{"formula": "CuMoFe2Pt4", "sg": "P4/mmm", "case": "+0.75% biaxial strain in the (001) plane", "xc": "PBEsol", "volume per atom [Å^3/atom]": 13.8}
{"formula": "La2 Mo4 O15", "sg": "P2_1/c, monoclinic", "xc": "r2SCAN", "volume per atom [Å^3/atom]": 14.8}
{"formula": "Cr2 Fe1 Ga1 N1", "sg": "P4/mmm, tetragonal", "case": "+1.2% biaxial strain in the (001) plane", "xc": "MACE-MPA-0 (machine-learned potential)", "volume per atom [Å^3/atom]": 11.1}
{"formula": "C3HITe3", "sg": "P2_1/c, monoclinic", "case": "at 4 GPa", "xc": "r2SCAN+D3(BJ)", "volume per atom [Å^3/atom]": 20.8}
{"formula": "As1 Ba2 Na3 Sb2 Sr1", "sg": "Amm2, orthorhombic", "xc": "PET-OMat-S (machine-learned potential)", "volume per atom [Å^3/atom]": 33.4}
{"formula": "Al1 Co2 Pd2 Ti2 Zn1", "sg": "P-4m2, tetragonal", "xc": "r2SCAN", "volume per atom [Å^3/atom]": 13.4}
{"formula": "Ta4RhSi", "sg": "I422", "xc": "SOGGA11", "volume per atom [Å^3/atom]": 17.0}
{"formula": "Br6 Ca1 Sr2", "sg": "C2/m, monoclinic", "case": "+0.75% uniaxial strain along [001]", "xc": "r2SCAN+D3(BJ)", "volume per atom [Å^3/atom]": 34.1}
{"formula": "Cd5 Hg1 S5 Te1", "sg": "P3m1, trigonal", "case": "at 4 GPa", "xc": "MS0", "volume per atom [Å^3/atom]": 25.4}
{"formula": "Cs1 F6 I1", "sg": "R-3, rhombohedral", "xc": "rSCAN", "volume per atom [Å^3/atom]": 18.8}
{"formula": "Cd1 Cu3 Mg2 Y3", "sg": "Amm2, orthorhombic", "case": "-2.25% biaxial strain in the (001) plane", "xc": "r2SCAN+D3(BJ)-ATM", "volume per atom [Å^3/atom]": 20.3}
{"formula": "B1 In4 Sb5", "sg": "R-3m, rhombohedral", "xc": "r2SCAN", "volume per atom [Å^3/atom]": 25.7}